Calculated properties

Q: What does DFT (r2SCAN) give for a zirconium atom occupying a niobium lattice site in a sheet of NbTe$_{3}$ (substituted fraction x = 1/8)?
A: The work function is 5.0 eV.

Task: estimate the DFT (PBEsol) result for tetragonal FeCo$_{2}$Pt(1 0 0) surface [#119] (film thickness 3.6 Å).
Answer: work function 4.9 eV

Task: estimate the DFT (r2SCAN) result for the (10-10) surface of SrPtIn [P-62m] (13.1 Å film).
Answer: work function 2.5 eV

Q: What does hybrid DFT (HSE06) give for the (001) surface of PdAu2Sn2 [C2/c] (9.8 Å film)?
A: The work function is 4.5 eV.

Q: What does SG4 give for the (101) surface of MgY5Sc4 [P4/mmm] (10.2 Å film)?
A: The work function is 3.1 eV.

Q: What does DFT (PBEsol) give for the (010) surface of PdAuBi4 [P21/c] (6.8 Å film)?
A: The work function is 4.2 eV.

Task: estimate the DFT (PBEsol) result for the (100) surface of Pd3Ni7 [C2/m] (12.7 Å film).
Answer: work function 4.7 eV

Task: estimate the DFT (r2SCAN) result for a (11-20) film of Mg3Pd (about 12 Å thick, with Li for the outermost Mg).
Answer: work function 3.2 eV